First-principles data

| Compound | Space group | Case | Theory | Result |
|---|---|---|---|---|
| TaCrN₂ | P3m1, trigonal | - | MACE-MPA-0 (machine-learned potential) | lowest zone-center optical phonon frequency (negative if imaginary) 111.1 1/cm |
| Cd₃In | Pm3̄m, cubic | - | DFT (r2SCAN) | lowest zone-center optical phonon frequency (negative if imaginary) 56.73 1/cm |
| Fe₄Co₃Ni | P4/mmm, tetragonal | - | MACE-MPA-0 (machine-learned potential) | lowest zone-center optical phonon frequency (negative if imaginary) 129.4 1/cm |
| ordered SrZr₀.₅Ti₀.₅O₃ | I4/m, tetragonal | +1% uniaxial deformation along [001], cell otherwise fixed | DFT (r2SCAN) | lowest zone-center optical phonon frequency (negative if imaginary) 28.96 1/cm; mean electronic dielectric constant ε∞ 4.850; directionally averaged long-wavelength refractive index 2.202; extraordinary minus ordinary refractive index 0.008 |